Computed values

Q: What does hybrid DFT (HSE06) give for an adsorbed Cl adatom on a free-standing single puckered layer of GeSe (remark: such sites, shapes and spins missed their lab check)?
A: The μ_spin, net, at charge +1 is 0.0 Bohr magnetons, the separation between the Cl atom and its closest neighbour, Ge, for q = +1 is 2.15 Å, the z(Cl) − z(outer atomic plane), charge state q = +1 is 1.67 Å, the Cl Bader charge, charge state +1 is -0.53 e, the μ_spin, net, at charge 0 is 1 Bohr magnetons and the separation between the Cl atom and its closest neighbour, Ge, for q = 0 is 2.25 Å.

Q: What does DFT (r2SCAN) give for an O atom (bonded to 2 In and 1 Zn; to 3 In and 1 Zn without the defect; 3.34 Å from the defect) at interstitial H (charge -1; as a hydroxyl; nearest metals Zn at 2.4 Å, In at 2.6 Å, In at 2.7 Å, Zn at 2.8 Å and In at 2.9 Å) in amorphous In-Zn oxide (In:Zn = 2:1) (remark: such values missed their lab check; a learned potential made the glass; it may ionize in a larger cell; metals trap two of the electrons, and in HSE06 such forms are almost never as stable as charge +1; includes a lasting rearrangement of the glass)?
A: The ¹⁷O quadrupolar coupling constant C_Q is 3.35 MHz and the η_Q is 0.38.

Q: What does DFT (r2SCAN) give for an O atom (bonded to 4 In; 2.35 Å from the defect) at an O vacancy (charge +2; the missing O was bonded to 4 In; nearest metals In at 2.0 Å, In at 2.3 Å, In at 2.5 Å, In at 2.6 Å and In at 3.1 Å) in a-InGaZnO (In:Ga:Zn = 4:1:1) (remark: not checked against measurements; a learned potential made the glass; includes a lasting rearrangement of the glass; without the cell's charged background, about 0.2 eV higher per unit of positive charge; with the core hole its sign may differ)?
A: The O 1s XPS binding energy shift (initial-state approximation) referenced to the mean of all O sites in the defect-free film is 0.52 eV and the initial-state chemical shift of the O 1s XPS binding energy from the same atom's defect-free value is 0.65 eV.

Q: What does HSE06 on r2SCAN geometries give for an O atom (bonded to 3 In; 1.57 Å from the defect) at interstitial H (charge +1; as a hydroxyl; nearest metals In at 2.6 Å, In at 2.7 Å, In at 2.8 Å, In at 2.9 Å and In at 3.0 Å) in amorphous indium-zinc oxide (5:1 In:Zn) (remark: such values missed their lab check; a learned potential made the glass)?
A: The ¹⁷O quadrupolar coupling constant C_Q is 3.39 MHz.

Q: What does r2SCAN ΔSCF on r2SCAN+rVV10 geometries give for a Hf atom (in C2H6HfN; bonded to N, and to 4 O of the surface) of the adsorbed product of the step O-H* + (O)2Hf(NMe2)2* → (O)3Hf(NMe2)* + HNMe2 (earlier: Hf(NMe2)4 binds at O-H and loses NMe2 as HNMe2, then the grafted group loses NMe2 as HNMe2 to another O-H) on hydroxylated monoclinic HfO2(001), with 7.6 bridging OH per nm² (coverage 0.95 per nm²) (remark: its lab check passed, but had no case like this; its calibration, in a metal, may not carry over; the product may have lower forms; less sure for a transition metal in a compound)?
A: The Hf 4f7/2 BE (vs. E_vac of the adsorbate-free surface, one-point calibration to experiment) is 20.44 eV.

Task: estimate the HSE06 on r2SCAN geometries result for a Ga atom (neighbours O at 1.86, 1.87, 1.93, 1.95 and 2.17 Å; nearest metal Ga at 2.86 Å; 4.17 Å from the defect) at an O vacancy with one H 2.1 Å away (charge 0; as H on metal; the missing O was bonded to 3 Ga; the metals nearest to the vacant site are Ga at 1.7 Å, Ga at 2.2 Å, Ga at 2.4 Å, Ga at 3.2 Å and Ga at 3.4 Å) in amorphous indium-gallium oxide (1:5 In:Ga) (remark: not checked against measurements; a learned potential made the glass; this method's Ga and In couplings were 30 to 70% too small in two measured radicals; the isotropic part lacks core polarization; this form is never the stable one in HSE06).
Answer: isotropic component of the ⁶⁹Ga hyperfine coupling tensor 38.6 MHz, smallest-magnitude ⁶⁹Ga A-tensor principal value 36.9 MHz, ⁶⁹Ga hyperfine principal value (intermediate in magnitude) 37.5 MHz and largest-magnitude principal value of the ⁶⁹Ga hyperfine tensor 41.4 MHz

Q: What does DFT (r2SCAN) give for ZnO (space group P6_3mc) doped with 5.9×10²⁰ cm⁻³ of Nb replacing 1.39% of the Zn atoms (neutral dopant array, unrelaxed cell (undoped r2SCAN lattice), site symmetry m, SOC off) (remark: not checked against measurements; another form is close in energy, and other methods may prefer it)?
A: The total spin moment per impurity is 1.02 Bohr magnetons, the magnetic moment of the niobium atom is 0.76 Bohr magnetons and the mag. moment on the atoms bonded to Nb is 0.04 Bohr magnetons.

Q: What does PBEsol on HSE06 geometries give for Nb at the Zr position (Nb_Zr) in monoclinic ZrO2 (P21/c) (charge -1, spin 1, about C1 symmetry, nucleus: Nb with 7 O at 2.11 to 2.28 Å, part of the defect and with the most spin) (remark: transition-metal guests' couplings missed their lab check; the orbital term is left out, and may be large)?
A: The dipolar ⁹³Nb hyperfine coupling T (A∥ = A_iso + 2T) is 23.8 MHz.

Q: What does hybrid DFT (HSE06) give for B on Si's site next to a vacancy of N in β-Si3N4 (P63/m) (on the N site with 3 Si neighbours at a mean 1.73 Å, net spin 1 μB at charge -1 and 0 μB at charge -2) (remark: one charge is never the lowest (negative U); the pair isn't bound at some charges; such values missed their lab check)?
A: The structural relaxation energy of the q = -1 state from the atomic positions of the q = -2 state is 1.94 eV and the structural relaxation energy of the q = -2 state from the atomic positions of the q = -1 state is 1.80 eV.

Q: What does HISS give for H_i in a-In-Ga-Mg-O (In:Ga:Mg = 1:1:1) (154-atom supercell, sample 3, E_F at the CBM, referenced to ½H2) (remark: a learned potential made the glass; not checked against measurements; includes a lasting rearrangement of the glass)?
A: The minimum formation energy across sites in the -1 charge state (O–H configuration with two electrons trapped nearby) is -0.20 eV.

Q: What does r2SCAN+rVV10 give for a single nitrogen vacancy close to the hBN/1L WSe2 heterointerface (1.9 Å into the h-BN from interface 1, at a site bonded to 3 B) (remark: one site in one model; shallow levels aren't counted; includes a wider rearrangement of the stack)?
A: The q (stable for all E_F in the 1L-WSe2 gap) is 1 e.

Q: What does LAK on r2SCAN geometries give for an In atom (bonded to 5 O; 3.84 Å from the defect) at interstitial H (charge -1; as a hydroxyl; nearest metals In at 2.4 Å, Ga at 2.6 Å, In at 2.6 Å, In at 2.7 Å and In at 2.8 Å) in amorphous In-Ga oxide (In:Ga = 3:1) (remark: such values missed their lab check, which had only other elements; a learned potential made the glass; it may ionize in a larger cell; metals trap two of the electrons, and in HSE06 such forms are almost never as stable as charge +1)?
A: The ¹¹⁵In nuclear quadrupole coupling constant (C_Q) is 203 MHz.